Calculated properties

compound & space group & case & theory & remark & result \\
\hline
monoclinic niobium oxide Nb2O5 & P2_1/m & +1.2% strain applied along the [100] axis & optB88-vdW & - & hole effective mass (harmonic mean over directions) 2.833 mₑ \\
trigonal Bi2TeSe & P3m1 & - & PBE+D3(BJ) & - & wavenumber of the lowest-lying optical phonon at the Brillouin zone centre (negative if imaginary) 19.77 cm⁻¹ \\
Ag3Cu2NiSn2 & Pmm2 & -2.25% biaxial strain in the (001) plane & DFT (r2SCAN) & doubtful & shortest Cu nearest-neighbour distance 2.625 angstrom; longest Cu–X distance (X = first-shell neighbor) 3.171 angstrom \\
trigonal S & P3_221 & - & PBE+D3(BJ) & - & wavenumber of the lowest-lying optical phonon at the Brillouin zone centre (negative if imaginary) 126.6 cm⁻¹ \\
monoclinic iron cobalt platinum boride Fe2CoPtB4 & Pm & - & DFT (PBEsol) & - & atomic volume 8 Å³/atom \\
monoclinic hafnium platinum sulfide HfPtS4 & P2/m & -3.6% equibiaxial strain in (100), other strain components zero & PBE+D3(BJ) & doubtful & mean high-frequency relative permittivity 14.78; static refractive index n(0) averaged over directions 3.844 \\
Ge3Si3N8 & R3 & - & AM05 & doubtful: it includes the strain energy of another functional's geometry & formation energy per atom -0.6 eV atom⁻¹ \\
tetragonal intermetallic AuPd3 & I4/mmm & - & MACE-MPA-0 (machine-learned potential) & - & formation energy per atom 0.0 eV atom⁻¹ \\